Computed values

Crystal  Symmetry  Functional  Remark  Residual resistivity per at.% excess W in the dilute limit, with Si vacancies as the compensating defect [μΩ·cm]
tungsten silicide  I4/mmm, No. 139  PBEsol + defect scattering theory  not checked against measurements; this defect holds the excess only below a site fraction of about 2e-05 at 400 °C; only the initial slope, as a whole at.% may add far less; may not be converged with the cell's size  348